Simulation summary

Q: What does r²SCAN give for a Ru₃Sb(111) slab (Pm3̄m, No. 221) (6.8 Å thick film)?
A: The work function φ is 4.46 eV.

Q: What does r²SCAN give for a Ru₂CoCuAl₂(100) slab (Cmmm, No. 65) (4.1 Å thick film)?
A: The work function φ is 4.53 eV.

Task: estimate the r²SCAN result for a D022 niobium trialuminide(100) slab (7.7 Å thick film).
Answer: work function φ 4.34 eV

Q: What does r²SCAN give for a RuCoNi(112̄0) slab (P3m1, No. 156) (5.1 Å thick film) (remark: doubtful)?
A: The work function φ is 4.40 eV.

Q: What does optB88-vdW give for an isolated sheet of ZnSiS₃ (R3m, No. 160) (3-layer stack) (remark: doubtful)?
A: The work function φ is 6.58 eV.

Task: estimate the PW91 result for a Ti₂CrN₃(010) slab (Immm, No. 71) (4.2 Å thick film).
Answer: work function φ 3.25 eV

Q: What does PBE give for a TiNbSi₂(100) slab (Immm, No. 71) (5.4 Å thick film)?
A: The work function φ is 4.08 eV.

Q: What does r²SCAN give for a lanthanum hexaboride(110) slab (Pm3̄m, No. 221) (5.8 Å thick film)?
A: The work function φ is 4.88 eV.
As measured, it has a work function of 2.5 eV (single crystal, (110) face, 298 K, clean, photoelectron spectroscopy).

Q: What does PBE give for an AuCu3-type YIn₃(111) slab (5.4 Å thick film)?
A: The work function φ is 3.50 eV.

Task: estimate the PBE result for Cl substituting for Se (next to 1 Hf and 2 Ta) in a sheet of HfTaSe4 (under -3% of biaxial strain in its plane, 6.25% Cl).
Answer: work function φ 4.67 eV

Task: estimate the revPBE result for a sheet of TaS2.
Answer: work function φ 5.02 eV

Q: What does r²SCAN+rVV10 give for a (101̄0)-cut slab of lanthanum (roughly 10 Å in thickness, outermost La sites occupied by Y)?
A: The work function φ is 3.45 eV.

Task: estimate the r²SCAN result for a Ni₂Al₅(100) slab (C2/m, No. 12) (13.3 Å thick film).
Answer: work function φ 4.05 eV

Task: estimate the r²SCAN result for a TaGe₂Sb(112̄0) slab (R3m, No. 160) (7.3 Å thick film).
Answer: work function φ 4.76 eV

Task: estimate the LDA result for a RhCo(100) slab (Pmmn, No. 59) (7.8 Å thick film).
Answer: work function φ 4.87 eV

Q: What does PBEsol give for the (100) surface of CoNiSi2 (P21) (4.4 Å film)?
A: The work function φ is 4.81 eV.

Task: estimate the PBEsol result for a neutral Ge vacancy defect (next to 2 S and 1 Se) in a sheet of Ge₂SSe (calculated in a cell of 36 atoms).
Answer: work function φ 4.78 eV

Task: estimate the PBE result for a Li₂AgF₆(100) slab (P4₂/mnm, No. 136) (4.7 Å thick film).
Answer: work function φ 8.40 eV

Q: What does PBEsol give for a B20 ruthenium monosilicide(001) slab (16.6 Å thick film)?
A: The work function φ is 4.76 eV.

Q: What does revPBE give for a (010)-cut slab of CrMnAs₂ (approximately 12 Å thick, indexed in the ordered unit cell, with Mo on the outermost Cr sites)?
A: The work function φ is 2.93 eV.

Task: estimate the PBEsol result for an isolated sheet of AlNbTe₄.
Answer: work function φ 4.95 eV

Task: estimate the vdW-DF-C09 result for the (010) surface of HfTiSi4 (Amm2) (3.6 Å film).
Answer: work function φ 4.48 eV

Task: estimate the PBEsol result for a TaNbP₄(010) slab (Cm, No. 8) (9.9 Å thick film).
Answer: work function φ 4.59 eV

Task: estimate the WC result for the (010) surface of W3Re (Immm) (8.9 Å film).
Answer: work function φ 5.12 eV

Task: estimate the RPBE+D3 result for a rock-salt tin arsenide(001) slab (14.3 Å thick film).
Answer: work function φ 4.03 eV

Q: What does PBEsol give for a delta-tungsten mononitride(112̄0) slab (7.1 Å thick film)?
A: The work function φ is 4.59 eV.
In experiments on WN (phase not stated), the work function is 5 eV.

Q: What does PBE give for a Co₂PtPd(110) slab (Pmmm, No. 47) (6.5 Å thick film)?
A: The work function φ is 5.05 eV.

Q: What does PBEsol give for a rock-salt zirconium carbide(001) slab (7.0 Å thick film)?
A: The work function φ is 3.87 eV.
Experimentally, ZrC (Fm-3m) has a work function of 3.8 eV.

Task: estimate the PBE result for a NbVC(112̄0) slab (P3m1, No. 156) (4.5 Å thick film).
Answer: work function φ 3.51 eV

Q: What does PBEsol give for a face-centered cubic ruthenium(111) slab (15.4 Å thick film)?
A: The work function φ is 5.22 eV.
Experimentally, Ru (hcp, P63/mmc) has a work function of 4.52 eV (photoelectric).

Task: estimate the RPBE result for a B20 manganese monogermanide(001) slab (9.2 Å thick film).
Answer: work function φ 4.13 eV

Task: estimate the PBEsol result for a VGeO₄(100) slab (Cmmm, No. 65) (6.3 Å thick film).
Answer: work function φ 6.07 eV